Calculations on BaCuAlP₂ in No. 67 with HSE06 yield a calculated band gap of 0.86 eV.